Calculations on the (001) face of NaSr2OsO6 [P21/c] (outermost layer O, subsurface 2 Sr) with r2SCAN meta-GGA yield an E_vac − EF of 3.7 eV.
With HSE06 hybrid DFT, we obtain for the (H_i–v_O) defect complex in θ-alumina (remark: the atom fills the vacancy) a metastable transition level ε(+/2+) measured from the VBM of 0.16 eV, a metastable transition level ε(+/2+) measured down from the CBM of 6.41 eV, a metastable transition level ε(0/+) measured from the VBM of 5.59 eV and a metastable transition level ε(0/+) measured down from the CBM of 0.98 eV.